DFT results

When the (100) surface of RuCo2 [C2/m] (9.0 Å film) is calculated with DFT-LDA, the near-Fermi-level density of states (DOS, window half-width ≈ 0.2 eV) is 1.320 states/eV per atom, the spin polarisation of the electronic states near the Fermi level is -13.90 % and the maximum atom-resolved spin moment is 1.743 Bohr magnetons.
When PdCu3As2(001) surface [P-4m2] (11.8 Å film) is calculated with PW91, the near-Fermi-level density of states (DOS, window half-width ≈ 0.2 eV) is 0.451 states/eV per atom.
When the (11-20) surface of Ag2In [R3m] (4.5 Å film) is calculated with DFT-LDA (remark: doubtful), the near-Fermi-level density of states (DOS, window half-width ≈ 0.2 eV) is 0.536 states/eV per atom.
When CoPdSi2(001) surface [P21] (9.2 Å film) is calculated with revPBE, the near-Fermi-level density of states (DOS, window half-width ≈ 0.2 eV) is 0.568 states/eV per atom.
We ran r2SCAN meta-GGA on MoSi2-type AlAu2(001) surface (17.5 Å film) (remark: doubtful) and found that its near-Fermi-level density of states (DOS, window half-width ≈ 0.2 eV) is 0.242 states/eV per atom.
When NbAlN2 [P-3m1] is calculated with GGA-PBEsol, the near-Fermi-level density of states (DOS, window half-width ≈ 0.2 eV) is 0.278 states/eV per atom.
When L10 MnGa(110) surface [P4/mmm] (7.5 Å film) is calculated with PW91, the near-Fermi-level density of states (DOS, window half-width ≈ 0.2 eV) is 0.648 states/eV per atom, the spin polarisation of the electronic states near the Fermi level is 13.13 % and the maximum atom-resolved spin moment is 2.675 Bohr magnetons.
We ran GGA-PBEsol on face-centered cubic Ir(001) surface (15.3 Å film) and found that its near-Fermi-level density of states (DOS, window half-width ≈ 0.2 eV) is 1.052 states/eV per atom.
When Ti2NbN3(001) surface [I4/mmm] (12.8 Å film) is calculated with DFT-LDA, the near-Fermi-level density of states (DOS, window half-width ≈ 0.2 eV) is 0.489 states/eV per atom.
When a (111) film of Cu (about 10 Å thick, with Ni for the outermost Cu) is calculated with r2SCAN meta-GGA, the near-Fermi-level density of states (DOS, window half-width ≈ 0.2 eV) is 0.732 states/eV per atom, the spin polarisation of the electronic states near the Fermi level is -56.86 % and the maximum atom-resolved spin moment is 0.797 Bohr magnetons.
When a film with its surfaces parallel to the (11-20) planes of ZrWC2 (about 9 Å thick (on the ordered crystal's own axes), with Mo for the outermost W) is calculated with DFT-LDA, the near-Fermi-level density of states (DOS, window half-width ≈ 0.2 eV) is 0.589 states/eV per atom.
We ran DFT-LDA on a film with its surfaces parallel to the (001) planes of AuGa (about 9 Å thick) (remark: doubtful) and found that its near-Fermi-level density of states (DOS, window half-width ≈ 0.2 eV) is 0.381 states/eV per atom.
When MnNi2Ge2 [Cmcm] is calculated with GGA-PBE (remark: doubtful), the near-Fermi-level density of states (DOS, window half-width ≈ 0.2 eV) is 1.421 states/eV per atom.
When a film with its surfaces parallel to the (110) planes of PdHg (about 11 Å thick, with Fe for the outermost Hg) is calculated with DFT-LDA (remark: doubtful), the near-Fermi-level density of states (DOS, window half-width ≈ 0.2 eV) is 1.047 states/eV per atom.
When TiMo(010) surface [Cmmm] (11.6 Å film) is calculated with WC, the near-Fermi-level density of states (DOS, window half-width ≈ 0.2 eV) is 1.158 states/eV per atom.
When B2 AgCd(110) surface (7.0 Å film) is calculated with GGA-PBEsol (remark: doubtful), the near-Fermi-level density of states (DOS, window half-width ≈ 0.2 eV) is 0.369 states/eV per atom.
We ran AM05 on LaCu2(10-11) surface [P6/mmm] (13.2 Å film) and found that its near-Fermi-level density of states (DOS, window half-width ≈ 0.2 eV) is 0.729 states/eV per atom.
When Nb3Sn(111) surface [Pm-3m] (9.6 Å film) is calculated with GGA-PBEsol (remark: doubtful: the k-mesh, or the interpolation on it, may be too coarse), the near-Fermi-level density of states (DOS, window half-width ≈ 0.2 eV) is 1.080 states/eV per atom.
When Al [Fm-3m] is calculated with r2SCAN meta-GGA, the near-Fermi-level density of states (DOS, window half-width ≈ 0.2 eV) is 0.373 states/eV per atom and the average v_F is 14.92 10⁵ m/s.
When a film with its surfaces parallel to the (100) planes of BaIn4 (about 7 Å thick, with Al for the outermost In) is calculated with r²SCAN+rVV10 (remark: doubtful), the near-Fermi-level density of states (DOS, window half-width ≈ 0.2 eV) is 0.737 states/eV per atom.
We ran rSCAN on a 2D slab of NbS2 [P-3m1] (2 layers) and found that its near-Fermi-level density of states (DOS, window half-width ≈ 0.2 eV) is 0.557 states/eV per atom.
When a film with its surfaces parallel to the (001) planes of CuAuSn (about 13 Å thick, with Pb for the outermost Sn) is calculated with PW91, the near-Fermi-level density of states (DOS, window half-width ≈ 0.2 eV) is 0.402 states/eV per atom.
We ran DFT-LDA on fluorite-type CoSi2(111) surface [Fm-3m] (12.3 Å film) and found that its near-Fermi-level density of states (DOS, window half-width ≈ 0.2 eV) is 0.518 states/eV per atom.
We ran GGA-PBEsol on B2 MgSc and found that its near-Fermi-level density of states (DOS, window half-width ≈ 0.2 eV) is 1.237 states/eV per atom and its average v_F is 3.069 10⁵ m/s.
When a film with its surfaces parallel to the (001) planes of Pt (about 10 Å thick, with Rh for the outermost Pt) is calculated with DFT-LDA, the near-Fermi-level density of states (DOS, window half-width ≈ 0.2 eV) is 2.122 states/eV per atom.
We ran AM05 on RuNiSi2(110) surface [P4/mmm] (6.2 Å film) and found that its near-Fermi-level density of states (DOS, window half-width ≈ 0.2 eV) is 0.519 states/eV per atom.
We ran GGA-PBE on Ti2CN(10-10) surface [R-3m] (5.2 Å film) and found that its near-Fermi-level density of states (DOS, window half-width ≈ 0.2 eV) is 0.635 states/eV per atom.
When the (100) surface of HfZr5Au2Ag [Fmm2] (9.2 Å film) is calculated with DFT-LDA, the near-Fermi-level density of states (DOS, window half-width ≈ 0.2 eV) is 1.216 states/eV per atom.
When Ru2CSi(100) surface [P21] (4.4 Å film) is calculated with GGA-PBE, the near-Fermi-level density of states (DOS, window half-width ≈ 0.2 eV) is 0.386 states/eV per atom.
When B1 GeC(001) surface (6.5 Å film) is calculated with DFT-LDA (remark: doubtful), the near-Fermi-level density of states (DOS, window half-width ≈ 0.2 eV) is 0.452 states/eV per atom.
When ordered Zr0.2Ti0.8N(001) surface [Immm] (7.6 Å film) is calculated with GGA-PBE, the near-Fermi-level density of states (DOS, window half-width ≈ 0.2 eV) is 0.559 states/eV per atom.
We ran GGA-PBE on the (100) surface of LuNi2B2C [I4/mmm] (3.4 Å film) and found that its near-Fermi-level density of states (DOS, window half-width ≈ 0.2 eV) is 0.514 states/eV per atom.